{"formula": "pre-reaction complex of the gas-phase protolysis Zr(OH)3Cl + H2O → Zr(OH)4 + HCl", "case": "singlet", "xc": "PBE0-D3(BJ)//ωB97X-D3(BJ)", "remark": "not checked against measurements", "enthalpy at 298 K with respect to the infinitely separated reactants [kJ mol⁻¹]": -51.1}